Within DFT-r2SCAN, trigonal Hf3Y2N4 in P-3m1 is found to have a cell volume per atom of 14 Å³ per atom. Within SevenNet-l3i5 (machine-learned potential), orthorhombic InCu2Li6 in Immm is found to have a formation enthalpy of -0.1 eV atom⁻¹. Within DFT-r2SCAN, orthorhombic Al4NiRu3 in Cmmm (+0.8% uniaxial strain along [001]) is found to have a d_max from Ni to its first coordination shell of 3.025 Å and a strain averaged over the two transverse directions of -0.223 %. Within MACE-MPA-0+D3(BJ) (machine-learned potential), triclinic Sc2Si4O11 in P-1 is found to have a compression modulus of 76 GPa.